Crystal & System & Theory & d(Cu-N) of the new bond, product [angstrom] \\
\hline
β-Si3N4(0001) with 6.0 surface NH2 and 6.0 surface NH species per square nanometre & reaction N-H* + Cu(acac)2 → N-Cu(acac)* + Hacac (first ligand exchange), lateral cell area of 1.50 nm² & r2SCAN+rVV10 & 1.95 \\